Calculated properties

## Zr4TiIn3 [I4/mmm], (100) surface, 8.7 Å film
r²SCAN results
E_surf: 1.48 J m⁻²

## Fe2Ir [C2/m], (110) surface, 10.5 Å film
LDA results
remark: doubtful: it includes the strain energy of another functional's geometry
E_surf: 3.80 J m⁻²

## intermetallic V2Co2Au [P4/mbm, tetragonal], (1 0 0) slab, 10.2 Å film
PBEsol results
remark: doubtful: the cells may be in different spin or electronic states, so their differences needn't come from the stated change
E_surf: 2.69 J m⁻²

## CsRbH2Cl4 [I422, tetragonal], (1 0 0) slab, 10.7 Å film
PBEsol results
E_surf: 0.11 J m⁻²

## NiAs-type MgSe, (10-10) slab, 10.0 Å film
PBEsol results
E_surf: 0.68 J m⁻²

## intermetallic Mg3Ir2Ag [P4/mmm, tetragonal], (1 1 0) slab, 9.0 Å film
MS-PBEl results
remark: doubtful: it includes the strain energy of another functional's geometry
E_surf: 1.52 J m⁻²

## magnesium cadmium zinc selenide (Mg2CdZnSe4) [P3m1, trigonal], (11-20) slab, 10.4 Å film
PET-OMAD-S (machine-learned potential) results
E_surf: 0.36 J m⁻²

## intermetallic Sr4RhAg [C2/c, monoclinic], (0 1 0) slab, 14.4 Å film
optB88-vdW results
remark: doubtful: it includes the strain energy of another functional's geometry
E_surf: 0.59 J m⁻²

## intermetallic CaPtCuGa2 [P4/nmm, tetragonal], (1 0 0) slab, 6.4 Å film
PBEsol results
E_surf: 1.14 J m⁻²

## scandium bismuth selenide (Sc6BiSe3) [P2_1/m, monoclinic], (0 1 0) slab, 5.8 Å film
HSE06 results
remark: doubtful: it includes the strain energy of another functional's geometry
E_surf: 0.87 J m⁻²

## half-Heusler TaCoSn [F-43m], (110) surface, 8.3 Å film
PET-OMat-S (machine-learned potential) results
E_surf: 2.02 J m⁻²

## lithium uranium nitride (LiUN2) [I4_1/amd, tetragonal], (0 0 1) slab, 13.8 Å film
PBEsol+SOC results
remark: doubtful
E_surf: 0.90 J m⁻²

## intermetallic OsAl [Pm-3m, cubic], (1 1 0) slab, 8.5 Å film
PBEsol results
E_surf: 2.68 J m⁻²

## MgCuAs [P63mc], (11-20) surface, 8.2 Å film
PBEsol+U results
remark: doubtful: it includes the strain energy of another functional's geometry
E_surf: 0.91 J m⁻²

## intermetallic MgLa2Y [C2/m, monoclinic], (1 0 0) slab, 13.1 Å film
r²SCAN results
E_surf: 0.82 J m⁻²

## TaNb4Se2S2 [C2/m, monoclinic], (0 0 1) slab, 6.9 Å film
PET-OMat-S (machine-learned potential) results
E_surf: 0.56 J m⁻²